GGA-PBEsol predicts that Br1 Cl2 Na3 (P-3m1) has a formation energy of -1.78 eV per atom.